First-principles data

GGA-PBEsol run on ScGe2TaO6 in Fm-3m, at p = 3 GPa (remark: doubtful) finished: hole mass (harmonic mean over directions) = 1.537 m_e
rev-vdW-DF2 run on Ru3Ni in Pmmm, at p = 5 GPa finished: volume = 12.9 Å³/atom
PET-MAD-S 1.6 (machine-learned potential) run on Ni2NBr in P-4m2 (remark: doubtful: it relaxed to a cell whose proportions differ from the given one's by over 8%) finished: bulk modulus = 89 GPa
r²SCAN run on TiTaRu2 in P4/mmm, on the lattice of TiWRu2 (remark: without LO-TO splitting) finished: top optical phonon = 300 cm-1
GGA-PBE run on KNa2SbI6 in P4/m finished: lattice constant a = 8.732 Å, lattice constant c = 6.216 Å, density = 3.392 g/cm³, mean distance to the nearest neighbour = 3.173 Å
PET-OMat-S (machine-learned potential) run on NbGe3 in Pm-3n finished: shear modulus (Hill average) = 38.66 GPa, Young's modulus (Hill average) = 104.1 GPa, elastic constant C11 = 216.2 GPa, elastic constant C12 = 61.76 GPa, elastic constant C44 = 23.38 GPa, Poisson's ratio (Hill average) = 0.347
GGA-PBEsol run on CdInAlO4 in R3m, under uniaxial strain of -2% in the [11-20] direction (remark: doubtful: the differences between the cells may be largely numerical noise or rounding) finished: hole mass (harmonic mean over directions) = 2.441 m_e
DFT-LDA run on TaNbO5 in Pmn21, under uniaxial strain of +1% in the [010] direction finished: volume = 13.7 Å³/atom